First-principles data

| Crystal | Space group | Case | Functional | Remark | Result |
|---|---|---|---|---|---|
| Sc2NS | P63/mmc | (11-20) surface, 5.0 Å film | optPBE-vdW | - | density of states within about 0.2 eV of the Fermi level 0.907 states/eV per atom |
| fluorite-type PtSn2 | Fm-3m | (311) surface, thickness t = 9.7 Å | r²SCAN | - | density of states within about 0.2 eV of the Fermi level 0.401 states/eV per atom |
| CaScSe2 | R-3m | (10-10) surface, thickness t = 4.5 Å | SOGGA | - | density of states within about 0.2 eV of the Fermi level 0.757 states/eV per atom |
| WNi3Zn2 | P4/mmm | - | MS0 | - | density of states within about 0.2 eV of the Fermi level 0.567 states/eV per atom |
| Sr2Ti2As2OF2 | I4/mmm | (100) surface, 6.0 Å film | r²SCAN | - | density of states within about 0.2 eV of the Fermi level 0.547 states/eV per atom |
| V3W3Cr2 | Immm | (010) surface, 10.7 Å film | r²SCAN | - | density of states within about 0.2 eV of the Fermi level 0.759 states/eV per atom |
| CaY2Zn2 | P4/mbm | (101) surface, thickness t = 11.8 Å | r2SCAN+rVV10 | - | density of states within about 0.2 eV of the Fermi level 1.083 states/eV per atom |
| Rh2Ni3 | Immm | - | SOGGA | - | density of states within about 0.2 eV of the Fermi level 1.745 states/eV per atom; spin polarisation near the Fermi level -16.96 %; largest spin moment on one atom 0.694 μB |
| ThIrBi | - | (110) surface slab, approximately 7 Å thick, with La on the outermost Th sites | PBEsol | - | density of states within about 0.2 eV of the Fermi level 0.851 states/eV per atom |
| RuCoNi2 | P-6m2 | (11-20) surface, thickness t = 6.4 Å | BEEF-vdW | - | density of states within about 0.2 eV of the Fermi level 1.451 states/eV per atom; spin polarisation near the Fermi level -45.60 %; largest spin moment on one atom 1.891 μB |
| VCoNi2Si5 | Imm2 | (100) surface, 5.7 Å film | vdW-DF3-opt2 | - | density of states within about 0.2 eV of the Fermi level 0.490 states/eV per atom |
| PtPd5 | P-6m2 | (11-20) surface, 8.2 Å film | HSE12s | - | density of states within about 0.2 eV of the Fermi level 1.271 states/eV per atom |
| V2Mn3CoSi2 | R3m | - | PBEsol | - | density of states within about 0.2 eV of the Fermi level 0.369 states/eV per atom; shear modulus (Hill average) 147.0 GPa; Young's modulus (Hill average) 373.3 GPa; elastic constant C11 466.4 GPa; elastic constant C12 173.8 GPa; elastic constant C13 170.4 GPa |
| Mg2RhAl3 | P63/mmc | (10-10) surface, thickness t = 9.1 Å | HSE06 | doubtful | density of states within about 0.2 eV of the Fermi level 0.359 states/eV per atom |
| ZrCuSi2 | P4/nmm | (100) surface, thickness t = 3.7 Å | r²SCAN | - | density of states within about 0.2 eV of the Fermi level 0.627 states/eV per atom |
| Pd2AuCu2 | C2/m | - | r2SCAN+SOC | - | density of states within about 0.2 eV of the Fermi level 0.322 states/eV per atom |
| AgGaTe2 | R3m | - | HSE06 | - | density of states within about 0.2 eV of the Fermi level 0.103 states/eV per atom |
| Ti6MoCu | I4/mmm | (100) surface, thickness t = 10.7 Å | PBEsol | - | density of states within about 0.2 eV of the Fermi level 1.198 states/eV per atom |
| Ti3Al | I4/mmm | (100) surface, 7.9 Å film | HSE06 | - | density of states within about 0.2 eV of the Fermi level 0.787 states/eV per atom |
| Ti2Ag | I4/mmm | (100) surface, 5.8 Å film | r²SCAN | - | density of states within about 0.2 eV of the Fermi level 1.422 states/eV per atom |
| Zr3C2N | P-3m1 | (10-10) surface, thickness t = 11.4 Å | PBEsol | - | density of states within about 0.2 eV of the Fermi level 0.503 states/eV per atom |
| Ca6Zn5Ga | Cmmm | (010) surface, 22.9 Å film | PBEsol | - | density of states within about 0.2 eV of the Fermi level 0.667 states/eV per atom |
| CaAuZn2 | Cmcm | (010) surface, thickness t = 9.9 Å | PBEsol | doubtful | density of states within about 0.2 eV of the Fermi level 0.570 states/eV per atom |
| YSc2S3 | P-3m1 | (11-20) surface, thickness t = 3.7 Å | SOGGA | - | density of states within about 0.2 eV of the Fermi level 1.069 states/eV per atom |
| SrZn2Al2 | I4/mmm | (100) surface, thickness t = 8.4 Å | r²SCAN | doubtful | density of states within about 0.2 eV of the Fermi level 0.434 states/eV per atom |
| Mn3Rh | - | (111) surface slab, approximately 8 Å thick, with Ir on the outermost Mn sites | PBEsol | doubtful | density of states within about 0.2 eV of the Fermi level 1.221 states/eV per atom |
| YFePdSi2 | I-4m2 | (100) surface, thickness t = 11.8 Å | HSE06 | - | density of states within about 0.2 eV of the Fermi level 0.320 states/eV per atom; spin polarisation near the Fermi level 24.33 %; largest spin moment on one atom 2.926 μB |
| La3RhSe2 | - | (001) surface slab, thickness ≈ 9 Å, indices referred to the ordered cell | r²SCAN | - | density of states within about 0.2 eV of the Fermi level 0.763 states/eV per atom |
| W4Mo2C3 | Cm | - | LDA | - | density of states within about 0.2 eV of the Fermi level 0.599 states/eV per atom |
| Sc2BiTe | R-3m | - | LDA | - | density of states within about 0.2 eV of the Fermi level 0.544 states/eV per atom; mean Fermi velocity 4.690 10⁵ m/s |
| Pt2Cu13 | P-1 | (100) surface, thickness t = 10.6 Å | SG4 | - | density of states within about 0.2 eV of the Fermi level 0.369 states/eV per atom |
| ScHf2Zr4 | R-3m | - | r²SCAN | - | density of states within about 0.2 eV of the Fermi level 0.923 states/eV per atom |